* O_i near the m-HfO2(001)/a-SiO2 interface, 2.1 Å into the monoclinic HfO2 from interface 1, bonded to 1 O at charge +2, bonded to 1 Hf + 2 Si at charge -2: TASK (remark: one site in one model; shallow levels aren't counted; includes a wider rearrangement of the stack; the defect moves or rebonds away from this site; its depth differs with its charge) thermodynamically stable charge state at EF = E_VBM of monoclinic HfO2 2 e, stable q for EF = CBM of monoclinic HfO2 -2 e